## TlErS₂ (space group R3̄m)
r²SCAN results
density: 7.06 g/cm³
energy above competing phases: -36 meV/atom
experiment: density 6.9 g/cm³ (alpha-NaFeO2 type)